Computed values

At the MACE-MPA-0 (machine-learned potential) level, TaNbAsP (space group Pmm2) (1 + 1 superlattice) shows a mean atomic volume of 16.5 Å³ per atom.

At the DFT-LDA level, rhombohedral CdZnTeSe (space group R3m, No. 160) shows a calculated band gap E$_{g}$ of 0.62 eV.

At the MACE-MPA-0 (machine-learned potential) level, monoclinic ordered NiGe$_{0.5}$Si$_{0.5}$ (space group P2$_{1}$, No. 4) shows a ΔH$_{f}$ of -0.31 eV per atom.

According to DFT-LDA, monoclinic Sn$_{2}$Pb$_{2}$S$_{2}$SeTe (space group Pm, No. 6) (2 + 2 superlattice) (remark: doubtful: it includes the strain energy of another functional's geometry) has a ΔH$_{f}$ of -0.44 eV per atom.